Simulation summary

gaseous HfF4(PMe3) (name: tetrafluoro(trimethylphosphine)hafnium) was studied in ωB97X-D3(BJ), where its Hirshfeld charge on the Hf atom equals 0.83 e, its Hirshfeld charge on each F atom equals -0.29 e and its Hirshfeld charge on the trimethylphosphine ligand equals 0.34 e.
gaseous HfCpF3⁺ (doublet, cation of: (cyclopentadienyl)trifluorohafnium) was studied in ωB97X-D3(BJ), where its Hirshfeld charge on the Hf atom equals 0.95 e, its Hirshfeld charge on the cyclopentadienyl ligand equals 0.74 e, its Hirshfeld charge on each F atom equals -0.23 e, its Hirshfeld spin population on the Hf atom equals 0.07, its Hirshfeld spin population on the cyclopentadienyl ligand equals 0.89 and its Hirshfeld spin population on each F atom equals 0.00.